Computed values

Task: estimate the r2SCAN+rVV10 result for Ca(H2PO2)2 (space group C2/c).
Answer: vibrational Helmholtz energy A_vib at 50 K 145 meV per atom, vibrational Helmholtz energy A_vib at 100 K 143 meV per atom, vibrational Helmholtz energy A_vib at 200 K 134 meV per atom, vibrational Helmholtz energy A_vib at 298 K 119 meV per atom, vibrational Helmholtz energy A_vib at 600 K 50 meV per atom and vibrational Helmholtz energy A_vib at 1000 K -86 meV per atom

Q: What does r²SCAN give for CoGa₂Se₄ (space group I-4, tetragonal)?
A: The vibrational Helmholtz energy A_vib at 50 K is 30 meV per atom, the vibrational Helmholtz energy A_vib at 100 K is 25 meV per atom, the vibrational Helmholtz energy A_vib at 200 K is 5 meV per atom, the vibrational Helmholtz energy A_vib at 298 K is -26 meV per atom, the vibrational Helmholtz energy A_vib at 600 K is -165 meV per atom and the vibrational Helmholtz energy A_vib at 1000 K is -409 meV per atom.

Task: estimate the r2SCAN+rVV10 result for Ba₂BrN (space group R-3m, rhombohedral).
Answer: vibrational Helmholtz energy A_vib at 50 K 22 meV per atom, vibrational Helmholtz energy A_vib at 100 K 15 meV per atom, vibrational Helmholtz energy A_vib at 200 K -12 meV per atom, vibrational Helmholtz energy A_vib at 298 K -51 meV per atom, vibrational Helmholtz energy A_vib at 600 K -213 meV per atom and vibrational Helmholtz energy A_vib at 1000 K -489 meV per atom

Q: What does r²SCAN give for PtSbSi (space group P2₁/c, monoclinic)?
A: The vibrational Helmholtz energy A_vib at 50 K is 37 meV per atom, the vibrational Helmholtz energy A_vib at 100 K is 34 meV per atom, the vibrational Helmholtz energy A_vib at 200 K is 17 meV per atom, the vibrational Helmholtz energy A_vib at 298 K is -10 meV per atom, the vibrational Helmholtz energy A_vib at 600 K is -134 meV per atom and the vibrational Helmholtz energy A_vib at 1000 K is -358 meV per atom.

Task: estimate the r²SCAN result for Ag₃BiCd₂O₆ (space group C2/m, monoclinic).
Answer: vibrational Helmholtz energy A_vib at 50 K 48 meV per atom, vibrational Helmholtz energy A_vib at 100 K 43 meV per atom, vibrational Helmholtz energy A_vib at 200 K 26 meV per atom, vibrational Helmholtz energy A_vib at 298 K 0.0 meV per atom, vibrational Helmholtz energy A_vib at 600 K -119 meV per atom and vibrational Helmholtz energy A_vib at 1000 K -334 meV per atom

Task: estimate the r²SCAN result for AsO₁₂Y₆ (space group R-3, rhombohedral).
Answer: vibrational Helmholtz energy A_vib at 50 K 60 meV per atom, vibrational Helmholtz energy A_vib at 100 K 59 meV per atom, vibrational Helmholtz energy A_vib at 200 K 50 meV per atom, vibrational Helmholtz energy A_vib at 298 K 33 meV per atom, vibrational Helmholtz energy A_vib at 600 K -56 meV per atom and vibrational Helmholtz energy A_vib at 1000 K -231 meV per atom

Q: What does r2SCAN+U give for MnO₈P₂Sn (space group P2₁/m, monoclinic)?
A: The vibrational Helmholtz energy A_vib at 50 K is 90 meV per atom, the vibrational Helmholtz energy A_vib at 100 K is 88 meV per atom, the vibrational Helmholtz energy A_vib at 200 K is 81 meV per atom, the vibrational Helmholtz energy A_vib at 298 K is 67 meV per atom, the vibrational Helmholtz energy A_vib at 600 K is -7 meV per atom and the vibrational Helmholtz energy A_vib at 1000 K is -157 meV per atom.

Q: What does r²SCAN give for C₃FLa₂NaO₉ (space group P-6m2, hexagonal)?
A: The vibrational Helmholtz energy A_vib at 50 K is 95 meV per atom, the vibrational Helmholtz energy A_vib at 100 K is 94 meV per atom, the vibrational Helmholtz energy A_vib at 200 K is 84 meV per atom, the vibrational Helmholtz energy A_vib at 298 K is 67 meV per atom, the vibrational Helmholtz energy A_vib at 600 K is -16 meV per atom and the vibrational Helmholtz energy A_vib at 1000 K is -176 meV per atom.

Task: estimate the r2SCAN+rVV10 result for AsSbSe₃ (space group Pnma, orthorhombic).
Answer: vibrational Helmholtz energy A_vib at 50 K 21 meV per atom, vibrational Helmholtz energy A_vib at 100 K 14 meV per atom, vibrational Helmholtz energy A_vib at 200 K -12 meV per atom, vibrational Helmholtz energy A_vib at 298 K -51 meV per atom, vibrational Helmholtz energy A_vib at 600 K -213 meV per atom and vibrational Helmholtz energy A_vib at 1000 K -488 meV per atom

Task: estimate the r²SCAN result for C₃Sc₄ (space group I-43d, cubic).
Answer: vibrational Helmholtz energy A_vib at 50 K 64 meV per atom, vibrational Helmholtz energy A_vib at 100 K 63 meV per atom, vibrational Helmholtz energy A_vib at 200 K 55 meV per atom, vibrational Helmholtz energy A_vib at 298 K 40 meV per atom, vibrational Helmholtz energy A_vib at 600 K -44 meV per atom and vibrational Helmholtz energy A_vib at 1000 K -211 meV per atom

Q: What does r2SCAN+rVV10 give for Ca₄Se₅Sr (space group C2/m, monoclinic)?
A: The vibrational Helmholtz energy A_vib at 50 K is 27 meV per atom, the vibrational Helmholtz energy A_vib at 100 K is 23 meV per atom, the vibrational Helmholtz energy A_vib at 200 K is 3 meV per atom, the vibrational Helmholtz energy A_vib at 298 K is -29 meV per atom, the vibrational Helmholtz energy A_vib at 600 K is -170 meV per atom and the vibrational Helmholtz energy A_vib at 1000 K is -416 meV per atom.

Q: What does r²SCAN give for calcium ferrite-type strontium scandate?
A: The vibrational Helmholtz energy A_vib at 50 K is 62 meV per atom, the vibrational Helmholtz energy A_vib at 100 K is 61 meV per atom, the vibrational Helmholtz energy A_vib at 200 K is 53 meV per atom, the vibrational Helmholtz energy A_vib at 298 K is 38 meV per atom, the vibrational Helmholtz energy A_vib at 600 K is -47 meV per atom and the vibrational Helmholtz energy A_vib at 1000 K is -215 meV per atom.